Bi(BF4)3 (space group P63/m), holes / r2SCAN+SOC (remark: The holes are so heavy that they may hop rather than move in bands, which the calculation assumes) / Seebeck coefficient at room temperature and a carrier concentration of 1e+18 cm⁻³ 781 uV/K / Seebeck coefficient at room temperature and a carrier concentration of 1e+19 cm⁻³ 583 uV/K / Seebeck coefficient at room temperature and a carrier concentration of 1e+20 cm⁻³ 384 uV/K / Seebeck coefficient at room temperature and a carrier concentration of 1e+21 cm⁻³ 178 uV/K
Sr3Al2N4 (space group Pnna), electrons / r2SCAN+SOC / Seebeck coefficient at room temperature and a carrier concentration of 1e+18 cm⁻³ -367 uV/K / Seebeck coefficient at room temperature and a carrier concentration of 1e+19 cm⁻³ -181 uV/K / Seebeck coefficient at room temperature and a carrier concentration of 1e+20 cm⁻³ -54 uV/K